Simulation summary

Within LDA+U, CuBiBr2I2 (P2/m) (at 1.5 GPa) is found to have a calculated band-gap energy of 0.9 eV.
Within EAM (force field), Fe2PtNi9 (P4/mmm) (+1.5% biaxial strain in the (100) plane) is found to have a ΔE vs. the undeformed cell of 2.469 meV/atom and an average in-plane stress (tensile positive) of 2.232 GPa.
GeN8Si4Zr (Pm, No. 6) was studied in DFT (r2SCAN), where its calculated band-gap energy equals 3.0 eV.
cobalt monosilicide (Fm-3m, No. 225) was studied in PW91 (remark: doubtful: it includes the strain energy of another functional's geometry), where its ΔE (vs. P213 phase) equals 673.8 meV/atom.
Ge4LaLiZn4 (P4mm, No. 99) was studied in MACE-MPA-0 (machine-learned potential), where its enthalpy of formation equals -0.3 eV atom⁻¹.
Within DFT-PBE, HfTiSi4 (F222) is found to have an a of 4.943 angstrom, a b of 8.463 angstrom, a cell length c of 8.787 angstrom, a mass per unit volume of 6.120 g/cm^3, an average nearest-neighbour interatomic distance of 2.601 angstrom and a shortest center-to-vertex distance in the Ti coordination polyhedron of 2.633 angstrom.
Within DFT-PBE, potassium tetrathioantimonate (Cmc2_1, No. 36) ((001) plane strained biaxially by +2%, remaining dimensions unchanged) is found to have an average nearest-neighbour interatomic distance of 2.706 angstrom, a shortest center-to-vertex distance in the S coordination polyhedron of 2.369 angstrom and a maximum first-shell S–neighbour separation r_max of 2.378 angstrom.
CdHg2Te3 (P3m1, No. 156) was studied in Stillinger-Weber (force field), where its C44 equals 14.53 GPa, its Poisson's ratio (Voigt–Reuss–Hill average) equals 0.331, its longitudinal acoustic velocity (polycrystalline average) equals 2.951 km s⁻¹, its v_t (polycrystal) equals 1.483 km s⁻¹ and its θ_D^el equals 153.2 K.
Within PBE+D4, Al2GaInN4 (Pm, No. 6) is found to have a mean atomic volume of 12 A^3/atom.
As2Fe2O8Sr (R-3, No. 148) was studied in PBE+U, where its net spin moment equals 0.6 Bohr magnetons per atom.
Within rigid-ion Morse (force field), ordered Mg0.375Zn0.625O (Cm, No. 8) (biaxially strained by -1.5% in the (100) plane) is found to have a mean atomic volume of 12 A^3/atom.
ordered InP0.5As0.5 (P-4m2, No. 115) was studied in GFN1-xTB (tight binding), where its C44 equals 23.71 GPa, its Poisson's ratio (Voigt–Reuss–Hill average) equals 0.358, its calculated Vickers hardness (empirical relation) equals 2.853 GPa, its longitudinal acoustic velocity (polycrystalline average) equals 4.089 km s⁻¹, its v_t (polycrystal) equals 1.922 km s⁻¹ and its θ_D^el equals 214.1 K.